formula; space group; case; functional; remark; result
a-Si₃N₄ with 4.3 NH₂/nm² and 4.3 NH/nm²; -; "reaction N-H* + MoO2Cl2 → N-MoO2Cl* + HCl at a full inhibitor layer of phenol (bound by phenol → C6H5O* + H*; 1.7 per nm²), less one molecule per cell,, simulation cell cross-section 1.16 nm²"; rev-vdW-DF2//r2SCAN+rVV10; "not checked against measurements; its edge-sharing tetrahedra may be unusually reactive; one patch of a glass that a learned potential made; the slab has a lower form"; "transition-state energy (relative to the separated reactants) -0.40 eV; activation barrier (from the adsorbed state) 0.87 eV; reaction energy (from the separated reactants to the separated products) -0.21 eV"
Hacac adsorbed on Mo(111); -; Hacac: acetylacetone (enol); detailed balance with unit sticking on r2SCAN+rVV10//rev-vdW-DF2; the same calculation in rev-vdW-DF2 missed its lab check on binding energies; "log10 of the desorption rate constant in s⁻¹ (200 °C) -11.6; log10 of the desorption rate constant in s⁻¹ (300 °C) -6.3; log10 of the desorption rate constant in s⁻¹ (400 °C) -2.5"
bare Ru(0001) slab; -; "reaction Hf(NMe2)4 → Hf(NMe2)3* + NMe2* (Hf(NMe2)4 = tetrakis(dimethylamido)hafnium) at a full inhibitor layer of hexanethiol (bound by HexSH → C6H13S* + ½ H2; 5.7 per nm²), less one molecule per cell,, in-plane cell area 1.57 nm², pressure of the gas 10 Pa"; transition-state theory on rev-vdW-DF2//r2SCAN+rVV10; "not checked against measurements; a structure isn't fully relaxed; from a constrained structure, not a true saddle; the final products' energy is unknown; with estimated vibrations"; "log10 of the net rate per site in s⁻¹, ignoring competing reactions (150 °C) -80.9; log10 of the net rate per site in s⁻¹, ignoring competing reactions (250 °C) -66.7; log10 of the net rate per site in s⁻¹, ignoring competing reactions (350 °C) -57.1"
wet-etch step in which H₂SO₄ in water breaks the Al-O bond of the Al₂O₃ cluster model Al(OH)₂(H₂O)-OAl(OH)₂(H₂O); -; 3 extra explicit H2O, [preassociated etchant] = 1 M, via initial coordination of the entering group to the metal; ωB97M-V/SMD//B3LYP-D4; "this method missed its lab check; the metal has fewer neighbors than in many solids, so may react far more easily than its film; the metal may hold too few waters; ωB97M-V's barriers on metals are below measured ones; forms with a further bridge, which can be much lower, were left out"; "gas-phase electronic part of the Gibbs energy barrier at 25 °C 49.5 kJ/mol; continuum solvation part of the Gibbs energy barrier at 25 °C 19.4 kJ/mol; zero-point part of the Gibbs energy barrier at 25 °C -6.5 kJ/mol; thermal enthalpy part of the Gibbs energy barrier at 25 °C -5.2 kJ/mol; entropic (-TΔS) part of the Gibbs energy barrier at 25 °C 11.8 kJ/mol"
Li adatom on free-standing 1H-WS₂ monolayer with a WS_3 vacancy cut from the upper face, one W removed with three of its S neighbours; -; -; HSE06+rVV10 on r2SCAN+rVV10 geometries; the same calculation in r2SCAN+rVV10 missed its lab check; "binding energy (at its deepest site, against the free atom, positive if bound) 2.75 eV; energy relative to the free atom (at the transition state for passing through) -2.41 eV; energy relative to an adatom on the pristine sheet (at its deepest site) -1.32 eV; energy relative to an adatom on the pristine sheet (at the transition state for passing through) -0.98 eV"
cyclo[CCHCHCHCH] adsorbed on Si-terminated C54-TiSi2(111) precovered with 8.8 Si per nm²; -; cell cross-section 1.36 nm^2; optB88-vdW//rev-vdW-DF2; the same calculation in rev-vdW-DF2 missed its lab check on clean surfaces; formation energy (against CH4(g) and H2(g)) 5.82 eV
ZrO2; P42/nmc; Sb on Zr's site; DD-RSH-CAM; this method missed its lab check; "transition level above valence band (+1/-1) 4.29 eV; transition level below conduction band (+1/-1) 2.37 eV"
gaseous SnCl2(NH2)2; -; name: diamidodichlorotin; ωB97M-V//ωB97X-D3(BJ); -; "Sn 5s share of the extra electron's orbital in the relaxed anion 28 %; Cl 3p share of the extra electron's orbital in the relaxed anion 23 %; Sn 5p share of the extra electron's orbital in the relaxed anion 23 %; N 2p share of the extra electron's orbital in the relaxed anion 21 %; share of the extra electron's orbital in the relaxed anion that lies outside the free atoms' occupied shells 5 %; root-mean-square radius of the extra electron's orbital in the relaxed anion 2.2 Å"